Simulation summary

* ZnMgGeS₄ (space group No. 82): DFT-r2SCAN volume 22 Å³ per atom
* Zr2Zn3In (space group Pmm2): HSE12s volume 19 Å³ per atom
* ordered PbS₀.₇₅Se₀.₂₅ (space group No. 160): DFT-PBEsol (remark: doubtful: the cells may differ in a second way, such as a distortion that only some of them made, so their differences needn't come from the stated change) volume 28 Å³ per atom
* ordered Mg₀.₅Zn₀.₅O (space group No. 187), +2% biaxial strain in the (10-10) plane: PET-OMat-S+D3(BJ) (machine-learned potential) volume 12 Å³ per atom
* As₃S₃O₂ (space group No. 139): r²SCAN+D3(BJ) volume 16 Å³ per atom
* ordered GeS₀.₂Se₀.₄Te₀.₄ (space group No. 160), -1% biaxial strain in the (0001) plane: DFT-r2SCAN volume 25 Å³ per atom
* ScBaO₃ (space group No. 221): PET-OMAD-S (machine-learned potential) volume 14 Å³ per atom
* ZnPb₄S₃Se₂ (space group No. 107): DFT (LDA) volume 24 Å³ per atom